Calculated properties

HSE06+D3(BJ) gives orthorhombic silicon disulfide a calculated band gap of 3.87 eV. HSE06 gives Cs3PS4 in I-43m a calculated band gap of 3.81 eV.